DFT results

| compound | space group | case | method | remark | result |
|---|---|---|---|---|---|
| N2O3Ti3 | Cmcm, #63 | nitrogen interstitial, host decomposition products as atomic reservoirs | r²SCAN with HSE06 band edges | further charges may be stable | formation energy (EF = Eg/2) 2.32 eV |
| stannite-type CdCu2SiTe4 | - | (001) slab, top layer half a plane of Cu, then 2 Te | r²SCAN+rVV10 | - | Cu surface-atom displacement along the outward normal, referenced to the slab center -1.26 Å |
| BaGe2As2 | P42mc | self-trapped electron | r²SCAN+rVV10 | no self-trapped carrier was found | energy gain upon self-trapping 0.00 eV |
| Mg2O3Zn | P-3m1, #164 | aluminum substitutional on zinc, Δμ at the growth limit of lowest defect ΔHf | r²SCAN with HSE06 band edges | - | formation energy (EF = Eg/2) -0.25 eV |
| LaScSb | I4/mmm | dilute Al solute | r²SCAN+rVV10 | it replaces Sb | dissolution enthalpy under solute-saturated conditions 0.29 eV; solute misfit volume -1.2 Å³ per solute atom |
| HfN3Zr5 | Cmmm, #65 | (110) slab, top layer N, then Zr, Zr, N, Zr and Hf | r2SCAN meta-GGA | - | electron work function 3.50 eV |
| AuBr4Cu | C2/c, #15 | - | r²SCAN+rVV10 | - | closest Cu–Br contact distance 2.43 Å; closest Au–Br contact distance 2.47 Å |
| DyCuAs2 | P4/nmm | (100) surface, ending in DyCuAs2 over DyCuAs2 | r2SCAN meta-GGA | - | Dy surface-atom displacement along the outward normal, referenced to the slab center -0.23 Å; Cu surface-atom displacement along the outward normal, referenced to the slab center -0.36 Å |
| P6Sn2Sr5 | Pbam, #55 | (010) slab, top layer Sr, then P, from the bulk band edges | r²SCAN+rVV10 | - | electron affinity 1.68 eV |
| Zr0.875Ti0.125O2 | P21/c, #14 | substitutionally disordered alloy | r2SCAN meta-GGA | - | heat of formation -3.67 eV atom⁻¹ |
| O6ScY3 | Cmc21, #36 | oxygen-site vacancy, Wyckoff site 8b, x = 0.16, y = 0.01, z = 0.27, growth conditions minimizing the defect formation energy | r²SCAN with HSE06 band edges | - | formation energy (EF = Eg/2) -1.84 eV |
| Sr4Zr3TiO12 | P-1 | O vacancy, site 2i at 0.44 0.49 0.26, in the growth that favours it most | r²SCAN with HSE06 band edges | further charges may be stable | formation energy at the VBM for charge state +2 -6.88 eV; formation energy at the VBM for charge state 0 1.33 eV |
| Ca4H2O5 | P-3m1, #164 | - | r²SCAN+rVV10 | - | exfoliation energy (E_exf) 35.6 meV/Å^2; energy of exfoliation 33 meV/atom; monolayer IP 4.34 eV; monolayer electron affinity 0.59 eV; layer thickness between outermost atomic planes 12.52 Å |
| Zr0.75Mn0.25O2 | P21/c, #14 | substitutionally disordered alloy | r2SCAN meta-GGA | - | ΔE_mix 67.6 meV/atom; mixing enthalpy interaction parameter 1.081 eV per shared site; net spin magnetic moment per atom 0.00 μ_B/atom; volumetric mass density 5.70 g/cm³; relative volume of mixing ΔV_mix/V_Vegard -0.1 % |
| CoF9Ga2 | C2/m, #12 | (100) slab, top layer half a plane of F, then Ga | r²SCAN+U | - | F surface-atom displacement along the outward normal, referenced to the slab center 0.50 Å |
| T-YTaO4 | I41/a | (101) surface, ending in O over Y, from the bulk band edges | HSE06 hybrid DFT | - | VBM depth below vacuum 6.46 eV |
| Se5V | Cmcm, #63 | neutral selenium-site vacancy, Wyckoff site 8f, x = 0, y = 0.43, z = 0.65, Se-rich chemical potential | r²SCAN+rVV10 | - | formation enthalpy 0.68 eV |
| HgTe2Zn | I-42d, #122 | (110) slab, top layer Te, then HgZn, from the bulk band edges | HSE06 hybrid DFT | - | electron affinity 4.38 eV |
| F5FrPb2 | I4/mmm, #139 | - | r²SCAN+rVV10 | - | heat of formation -2.64 eV atom⁻¹ |
| CdMgTe2 | Cm, #8 | cadmium on the magnesium site, Wyckoff 2a (0.25, 0, 0.75), at the chemical potential limit that most favors the defect | r²SCAN+rVV10 with HSE06 band edges | - | formation energy at the VBM for charge state 0 -0.01 eV |
| CuF6Sn | P-1, #2 | (010) slab, top layer F, then 2 F, from the bulk band edges | r2SCAN meta-GGA | - | VBM depth below vacuum 8.48 eV |
| S5Sc4Se | C2/m, #12 | - | r2SCAN meta-GGA | - | heat of formation -2.06 eV atom⁻¹ |
| P3Pd3Sr2 | Immm, #71 | (116) slab, top layer 2 P, then Pd | r2SCAN meta-GGA | - | mean tensile surface stress (τ11 + τ22)/2 0.6 N/m |
| corundum (Al2O3) | - | oxygen interstitial | r2SCAN meta-GGA | - | metastable acceptor ionization energy (0/-1) 3.72 eV; metastable (-1/-2) CTL above the VBM 3.16 eV |
| CaGa2Ni | Cmcm, #63 | (001) slab, top layer Ga, then CaNi | r2SCAN meta-GGA | - | mean tensile surface stress (τ11 + τ22)/2 0.3 N/m |
| Bi6O18TeTi3 | P1, #1 | oxygen-site vacancy, 1a position with (x, y, z) = (0.39, 0.04, 0.91) | HSE06 hybrid DFT | further charges may be stable | (+2/0) CTL above the VBM 3.20 eV; (+2/0) CTL below the CBM 0.54 eV |
| Al7BN8 | Cm, #8 | chromium substitutional on aluminum, Wyck. 4b, frac. coords. 0.34 0.24 0.17 | r²SCAN with HSE06 band edges | - | number of unpaired electrons in the +3 charge state 0.00; number of unpaired electrons in the +2 charge state 1; number of unpaired electrons in the +1 charge state 2; number of unpaired electrons in the 0 charge state 3; number of unpaired electrons in the -1 charge state 4 |
| monoclinic HfO2 | P21/c | H on O's site, site 4e at 0.43 0.17 0.66 | r²SCAN with HSE06 band edges | - | ZPL for capture of a valence-band hole (initial charge state 0) 5.03 eV; dFC (hole capture, initial charge state 0) 0.89 eV; average phonon energy for hole capture in charge state 0 64 meV; Huang–Rhys factor (lower bound) for hole capture in the 0 charge state 13.9; classical barrier ΔEb for non-radiative hole capture in the 0 charge state 4.83 eV; vertical emission energy for radiative hole capture by the 0 state 4.14 eV |
| Pt2Ta | Cmcm, #63 | (001) slab, top layer Pt2Ta, then Pt2Ta | r2SCAN meta-GGA | - | E_surf 1.96 J/m^2 |
| AlGa3O6 | R-3, #148 | (0001) slab, top layer Ga, then 3 O and Al, from the bulk band edges | HSE06 hybrid DFT | - | electron affinity 2.31 eV |
| Ge3F8 | P21/c | (010) surface, ending in 2 F over GeF, from the bulk band edges | r²SCAN+rVV10 | - | VBM depth below vacuum 8.46 eV |
| benitoite-type BaO9Si4 | - | iron substitutional on silicon, position 2c, fractional coordinates 1/3, 2/3, 0, growth conditions minimizing the defect's E_f | r²SCAN with HSE06 band edges | - | formation energy (EF = Eg/2) 0.57 eV |